According to DD-PBE0 on HSE06 geometries, the complex formed by a C-for-Si substitution and a Ge-for-Si substitution in β-Si3N4 (charge +1, spin 1/2, about C1 symmetry) has a net spin on all the C atoms of 0.00 electrons, a net spin on all the Ge atoms of 0.00 electrons, a net spin on all the N atoms of 0.98 electrons and a net spin on all the Si atoms of 0.02 electrons.